| formula | case | functional | remark | C_Q(¹⁷O) [MHz] |
|---|---|---|---|---|
| InGaZnO4 quenched into the amorphous state at 270 K ps⁻¹ | O atom (bonded to 1 In, 1 Ga and 2 Zn; 3.76 Å from the defect) at an O vacancy (charge +2; the missing O was bonded to 2 In and 1 Zn; nearest metals Zn at 2.0 Å, In at 2.5 Å, In at 2.6 Å, Zn at 2.8 Å and Zn at 3.0 Å) | HSE06 on r2SCAN geometries | such values missed their lab check; a learned potential made the glass; includes a lasting rearrangement of the glass; the sign means little, as η is near 1 | 3.21 |